Simulation summary

According to PBEsol on r2SCAN geometries, vacancy-assisted Rh migration in Ni2Al3 (No. 164) (on Ni's site, paired with a vacancy of Ni, rich limits set by the pure elements or spontaneous vacancies, ignoring other compounds) (remark: the same calculation in r2SCAN missed its lab check; diffusion in real samples may be far faster) has an activation energy of diffusion with equilibrium vacancies, Ni-rich of 4.67 eV and an activation energy of diffusion with equilibrium vacancies, Al-rich of 3.12 eV.